First-principles data

PBEsol gives Ga$_{2}$AlBP$_{4}$ (space group #6) a calculated bandgap of 0.64 eV.